Crystal & System & Functional & Remark & Result \\
\hline
Ga$_2$O$_3$ with an amorphous structure & O atom (bonded to 3 Ga; 3.24 Å from the defect) at interstitial H (charge +1; as a hydroxyl; nearest metals Ga at 2.3 Å, Ga at 2.4 Å, Ga at 2.4 Å, Ga at 2.8 Å and Ga at 3.0 Å) & HSE06 on r2SCAN geometries & such values missed their lab check; a learned potential made the glass & C_Q(¹⁷O) 6.12 MHz \\
a-In–Ga–Zn–O with cation ratio In:Ga:Zn = 2:1:1 & O atom (bonded to 3 In and 1 Zn; 3.49 Å from the defect) at an O vacancy holding two H (charge +2; as one H on metal and a hydroxyl; the missing O was bonded to 2 In and 2 Zn; nearest metals Zn at 1.9 Å, In at 2.2 Å, In at 2.2 Å, Zn at 2.6 Å and Zn at 3.5 Å) & r²SCAN & such values missed their lab check; a learned potential made the glass & C_Q(¹⁷O) -2.75 MHz; asymmetry η$_Q$ of the quadrupole coupling tensor 0.28 \\
amorphous In-Ga oxide (In:Ga = 1:1) & O atom (bonded to 1 In and 2 Ga at 1.84 to 2.19 Å), defect-free, quenched sample 3 & LAK on r2SCAN geometries & such values missed their lab check; a learned potential made the glass & C_Q(¹⁷O) 4.65 MHz \\
a-In–Ga–Zn–O with cation ratio In:Ga:Zn = 4:2:3 & O atom (bonded to 2 In, 1 Ga and 1 Zn at 1.89 to 2.26 Å), defect-free, quenched sample 4 & r2SCAN with semicore states & such values missed their lab check; a learned potential made the glass & C_Q(¹⁷O) 2.67 MHz \\
a-InGaZnO$_4$ (low density, 4.75 g/cc) & O atom (bonded to 1 Ga and 2 Zn; 3.11 Å from the defect) at an O vacancy holding one H (charge +1; as H on metal; the missing O was bonded to 1 Ga and 3 Zn; nearest metals Ga at 1.7 Å, Zn at 2.0 Å, Zn at 2.3 Å, Zn at 2.6 Å and Ga at 3.8 Å) & r²SCAN & such values missed their lab check; a learned potential made the glass & C_Q(¹⁷O) 3.73 MHz; asymmetry η$_Q$ of the quadrupole coupling tensor 0.64 \\
a-In–Ga–Zn–O with cation ratio In:Ga:Zn = 3:1:1 & O atom (bonded to 2 In and 1 Ga; 3.80 Å from the defect) at interstitial H (charge +1; as a hydroxyl; nearest metals In at 2.4 Å, In at 2.5 Å, In at 2.6 Å, Ga at 3.1 Å and In at 3.1 Å) & LAK on r2SCAN geometries & such values missed their lab check; a learned potential made the glass; the sign means little, as η is near 1 & C_Q(¹⁷O) 3.25 MHz \\
a-In–Ga–Zn–O with cation ratio In:Ga:Zn = 3:1:2 & O atom (bonded to 2 In and 2 Zn; 2.46 Å from the defect) (the higher in coupling of 2 such) at interstitial H (charge -1; as H on metal; nearest metals In at 1.8 Å, Zn at 1.8 Å, In at 2.8 Å, Zn at 2.8 Å and Zn at 3.0 Å) & LAK on r2SCAN geometries & such values missed their lab check; a learned potential made the glass; usually not the lowest form at this charge; includes a lasting rearrangement of the glass & C_Q(¹⁷O) 3.22 MHz \\
amorphous In-Zn oxide (In:Zn = 1:3) & O atom (bonded to 2 In and 2 Zn; 3.57 Å from the defect) at interstitial H (charge +1; as a hydroxyl; nearest metals Zn at 2.5 Å, In at 2.6 Å, Zn at 2.6 Å, Zn at 2.6 Å and Zn at 2.6 Å) & r²SCAN & such values missed their lab check; a learned potential made the glass; the sign means little, as η is near 1 & C_Q(¹⁷O) -1.54 MHz; asymmetry η$_Q$ of the quadrupole coupling tensor 0.96 \\
a-In–Ga–Zn–O with cation ratio In:Ga:Zn = 2:2:1 & O atom (bonded to 1 In and 2 Zn; 1.82 Å from the defect) at interstitial H (charge -1; as a hydroxyl; nearest metals Zn at 2.5 Å, In at 2.6 Å, In at 2.6 Å, Zn at 2.9 Å and Ga at 3.0 Å) & r²SCAN & such values missed their lab check; a learned potential made the glass; metals trap two of the electrons, and in HSE06 such forms are almost never as stable as charge +1; includes a lasting rearrangement of the glass & C_Q(¹⁷O) 4.23 MHz; asymmetry η$_Q$ of the quadrupole coupling tensor 0.38 \\
a-In–Ga–Zn–O with cation ratio In:Ga:Zn = 1:1:4 & O atom (bonded to 1 In and 3 Zn; 3.11 Å from the defect) at an O vacancy holding one H (charge -1; as H on metal; the missing O was bonded to 4 Zn; nearest metals Zn at 1.9 Å, Zn at 2.1 Å, Zn at 2.1 Å, Zn at 2.8 Å and Zn at 3.0 Å) & LAK on r2SCAN geometries & such values missed their lab check; a learned potential made the glass; it may ionize in a larger cell; metals trap two of the electrons, and in HSE06 such forms are almost never as stable as charge +1; the sign means little, as η is near 1 & C_Q(¹⁷O) 1.82 MHz \\
a-In–Ga–Zn–O with cation ratio In:Ga:Zn = 2:1:3 & O atom (bonded to 2 In, 1 Ga and 1 Zn; 3.19 Å from the defect) at interstitial H (charge -1; as a hydroxyl; nearest metals Zn at 2.4 Å, Zn at 2.5 Å, In at 2.6 Å, In at 2.6 Å and In at 2.7 Å) & LAK on r2SCAN geometries & such values missed their lab check; a learned potential made the glass; metals trap two of the electrons, and in HSE06 such forms are almost never as stable as charge +1; includes a lasting rearrangement of the glass & C_Q(¹⁷O) 2.33 MHz \\
a-In–Ga–Zn–O with cation ratio In:Ga:Zn = 3:2:1 & O atom (bonded to 2 In and 1 Ga at 1.82 to 2.14 Å), defect-free, quenched sample 1 & r²SCAN & such values missed their lab check; a learned potential made the glass & C_Q(¹⁷O) 5.09 MHz; asymmetry η$_Q$ of the quadrupole coupling tensor 0.27 \\
amorphous In-Ga-Zn oxide (In:Ga:Zn = 1:4:1) & O atom (bonded to 1 In and 2 Ga; 3.11 Å from the defect) at interstitial H (charge -1; as a hydroxyl; nearest metals Ga at 2.4 Å, Ga at 2.4 Å, Ga at 2.4 Å, Ga at 2.5 Å and Ga at 2.8 Å) & LAK on r2SCAN geometries & such values missed their lab check; a learned potential made the glass; it may ionize in a larger cell; metals trap two of the electrons, and in HSE06 such forms are almost never as stable as charge +1 & C_Q(¹⁷O) 5.07 MHz \\
a-In–Ga–Zn–O with cation ratio In:Ga:Zn = 1:3:6 & O atom (bonded to 3 Ga; 3.25 Å from the defect) at an O vacancy (charge +2; the missing O was bonded to 1 Ga and 3 Zn; nearest metals Zn at 2.2 Å, Ga at 2.5 Å, Zn at 2.6 Å, Zn at 2.7 Å and Zn at 3.4 Å) & LAK on r2SCAN geometries & such values missed their lab check; a learned potential made the glass; the sign means little, as η is near 1 & C_Q(¹⁷O) 5.36 MHz \\
non-crystalline In-Ga oxide of metal composition In:Ga = 1:5 & O atom (bonded to 3 Ga; 2.59 Å from the defect) at an O vacancy (charge 0; the missing O was bonded to 3 Ga; nearest metals Ga at 1.5 Å, Ga at 1.6 Å, Ga at 2.3 Å, In at 3.1 Å and Ga at 3.4 Å) & r²SCAN & such values missed their lab check; a learned potential made the glass & C_Q(¹⁷O) 6.58 MHz; asymmetry η$_Q$ of the quadrupole coupling tensor 0.51 \\
non-crystalline In-Zn oxide of metal composition In:Zn = 1:5 & O atom (bonded to 1 In and 3 Zn; 2.93 Å from the defect) at interstitial H (charge -1; as a hydroxyl; nearest metals Zn at 2.3 Å, Zn at 2.4 Å, Zn at 2.4 Å, Zn at 2.5 Å and In at 2.8 Å) & HSE06 on r2SCAN geometries & such values missed their lab check; a learned potential made the glass; it may ionize in a larger cell; metals trap two of the electrons, and in HSE06 such forms are almost never as stable as charge +1 & C_Q(¹⁷O) -1.46 MHz \\